When an adlayer of N(CH3)2 on Si-terminated tetragonal MoSi2(112) (1.24 nm² cell) is calculated with optB88-vdW//rev-vdW-DF2 (remark: not checked against measurements), the average formation energy ΔE_form per adsorbed species at 0.8 adsorbates/nm², with gaseous CH4, NH3 and H2 as references is 0.54 eV, the average formation energy ΔE_form per adsorbed species at 1.6 adsorbates/nm², with gaseous CH4, NH3 and H2 as references is 0.53 eV, the average formation energy ΔE_form per adsorbed species at 2.4 adsorbates/nm², with gaseous CH4, NH3 and H2 as references is 0.56 eV, the average formation energy ΔE_form per adsorbed species at 3.2 adsorbates/nm², with gaseous CH4, NH3 and H2 as references is 0.59 eV, the average formation energy ΔE_form per adsorbed species at 4.0 adsorbates/nm², with gaseous CH4, NH3 and H2 as references is 0.65 eV and the average formation energy ΔE_form per adsorbed species at 4.8 adsorbates/nm², with gaseous CH4, NH3 and H2 as references is 0.75 eV. We ran DD-r²SCAN on a substitutional B impurity paired with a substitutional In impurity in diamond cubic elemental silicon (Fd-3m) (N↑ − N↓ equivalent to 0 μB at q = 0 and 1 μB at q = -1) (remark: the spin is unsure; such barriers missed their lab check, and real ones can be far lower) and found that its Marcus electron-capture barrier, q = 0 is 1.87 eV and its Marcus hole-capture barrier, q = -1 is 0.03 eV. When the reaction Si-N + NH3 → Si-NH2 + H-N of one molecule with one Si-N bond in H-containing amorphous SiOCN (11 at.% H, simulated as Si40O40N18C10H14) (Si–N scission at a site chosen as representative, 1.77 Å bond, target Si bound to 1 O, 2 N and 1 C, leaving-group N shared by 3 Si with its other bonds at 107° and 122° to the cleaved one) is calculated with transition-state theory on r²SCAN+rVV10 (remark: not checked against measurements; the glass is a bond-switching model; other bonds change too; may be several orders of magnitude too high; includes the molecule's move from another atom, where it may react more easily; leaves out any barrier to the bond's final parting; no tunnelling or back reaction), the log₁₀ k (k in s⁻¹, from the reactant complex, 25 °C) is -18.4. We ran one-shot HSE06 on r²SCAN+rVV10 orbitals and geometries on an isolated slab with 6 metal-atom layers built from bulk P42/nmc Hf0.5Zr0.5O2 in the (001) orientation (hkl relative to a 3.6 Å × 3.6 Å × 5.2 Å cell, alternating Hf and Zr cation planes, each surface covered with 1 H2O per 26 Å² cell) (remark: the same calculation in r2SCAN+rVV10 missed its lab check; the film left that phase as it relaxed, and what it became depends on the search) and found that its total-energy change on adsorption per H2O added to the pristine slab (negative if stabilizing) is -1.804 eV.